DFT results

We ran r²SCAN on La5Sn2As (I4/mcm) and found that its average QTAIM atomic volume of La is 28.0 Å3, its average QTAIM atomic volume of Sn is 36.8 Å3 and its average QTAIM atomic volume of As is 37.5 Å3.
We ran r²SCAN on La₂BaO₄ (Cmcm, #63) and found that its average QTAIM atomic volume of Ba is 24.2 Å3, its average QTAIM atomic volume of La is 19.2 Å3 and its average QTAIM atomic volume of O is 16.6 Å3.
We ran r²SCAN on Tm5S7 (C2/m) and found that its average QTAIM atomic volume of Tm is 14.5 Å3 and its average QTAIM atomic volume of S is 26.9 Å3.
We ran r²SCAN on Pt₃VY₂Si₄ (P4̄m2, #115) and found that its average QTAIM atomic volume of Y is 15.0 Å3, its average QTAIM atomic volume of V is 12.1 Å3, its average QTAIM atomic volume of Pt is 25.3 Å3 and its average QTAIM atomic volume of Si is 13.6 Å3.
When SnHgTeO₆ (P3̄1c, #163) is calculated with r²SCAN, the average QTAIM atomic volume of Hg is 18.4 Å3, the average QTAIM atomic volume of Sn is 10.1 Å3, the average QTAIM atomic volume of Te is 8.6 Å3 and the average QTAIM atomic volume of O is 13.8 Å3.
We ran r2SCAN+U on CuNi9O10 (P-1) and found that its average QTAIM atomic volume of Cu is 8.4 Å3, its average QTAIM atomic volume of Ni is 8.3 Å3 and its average QTAIM atomic volume of O is 10.0 Å3.
When Ga₂MnF₆ (C2/c, #15) is calculated with r2SCAN+U, the average QTAIM atomic volume of Mn is 10.2 Å3, the average QTAIM atomic volume of Ga is 13.8 Å3 and the average QTAIM atomic volume of F is 15.8 Å3.
We ran r²SCAN on In₂Ni₉Mn (P4/mmm, #123) and found that its average QTAIM atomic volume of Mn is 10.2 Å3, its average QTAIM atomic volume of Ni is 12.0 Å3 and its average QTAIM atomic volume of In is 14.0 Å3.